Calculated properties

(C3AsN3BrF7)(C3AsN3F8)3 (P1) was studied in HSE06+D3, where its ΔE_f equals -1.25 eV/atom.
Within r2SCAN, ScTiSi (P-62m) is found to have a modulus of rigidity (G) of 60 GPa and an E-modulus of 152 GPa.
Within LDA, the Ni5Be4Si2(112) surface (Immm) (no spin) is found to have a specific surface energy of 2.27 J m-2.
Within r²SCAN+rVV10, Al2BiSb (R3m) is found to have a net spin moment of 0.00 μB/atom.
HfTi2Mo3C6 (R3m) was studied in r2SCAN, where its ΔE_f equals -0.60 eV/atom.
Within r2SCAN, NiCu12Ga3 (P4/mmm) is found to have a net spin moment of 0.00 μB/atom.
InP (P42/mnm) was studied in HSE06 with spin-orbit coupling, where its theoretical electronic band gap equals 1.52 eV. In the lab, InP (phase not stated) shows a band gap of 1.34 eV (ion-implanted).
Interstitial B in Ca2Pd7Al (P4/mmm) was studied in r2SCAN, where its binding energy of an extra boron atom to the host lattice equals 2.21 eV, its volume change on inserting one B atom equals 7.2 Å^3 and its Δμ_tot of the cell upon incorporation of a single B atom equals 0.00 μB.